First-principles data

TiAlN2 (space group I41/amd), interstitial In, an ordered alloy / PBEsol on r²SCAN geometries (remark: not checked against measurements; it pushes an atom of Ti off its site) / E_sol(In) vs. bulk In: 12.45 eV
perovskite CaTiO3 with 1 K on the Ca site and 1 Ta on the Ti site in 8 formula units, constant-strain, single-domain values at 0 K for one stress-free quasirandom P1 structure, pseudocubic axes ordered a ≤ b ≤ c / DFT-LDA (remark: the same calculation in r2SCAN+rVV10 missed its lab check; the perovskite cell's tilts and polarity may come from its cation order; the cell is polar, so this may be a frozen ferroelectric's response; r2SCAN+rVV10 overestimates undoped CaTiO3's permittivity) / smallest eigenvalue of the static dielectric tensor: 103 / intermediate principal static dielectric constant: 160 / largest principal component of the total (electronic + ionic) static dielectric tensor: 386
P substituting for Sc at the coincidence interface of Al3Sc(111) with N-terminated wurtzite AlN(000-1), substituting on the most open Sc site, one solute atom per 1.16 nm², matched at 4:13 surface cells, rotated by 13.9°, AlN strained by 3.2% and 3.2% / r²SCAN (remark: not checked against measurements; an idealized interface, with no sites tried inside the AlN) / solute segregation energy, referenced to a substitutional site in bulk Al3Sc (negative values favour segregation): -0.95 eV
otherwise H-covered Si(001)-2×1, band of the bend of H bonded to two Si (mixed with the bend of SiH bonded to two Si; the higher in wavenumber of 2 such; one mode per cell) at the reacting site after the step Cl* + H* → HCl(g) (with both atoms from the first of two neighbouring top atoms that aren't dimerised (SiH-Cl and SiH-H); each site atom also has an outer H), 2.4 nm² cell / rev-vdW-DF2 (remark: not checked against measurements; the product may have lower forms) / IIR per cell (E ⊥ surface): 0.9 km/mol